In4Sb2S9 [P21/m] was studied in HSE06+D3, where its E_form equals -0.58 eV/atom.

Within r²SCAN+rVV10, orthorhombic MgN2Si [Pna21] is found to have an E_form of -1.42 eV/atom.